{"compound": "YCuSi", "space_group": "Pmmm", "system": "Sb substituting for Si, 1 in 8", "method": "BLYP", "DOS near EF (about ±0.4 eV) [states/eV per atom]": 0.486}
{"compound": "tetragonal Ba₂CuGa₃Ge₄", "space_group": "P-4m2", "method": "HSE12s", "DOS near EF (about ±0.4 eV) [states/eV per atom]": 0.256}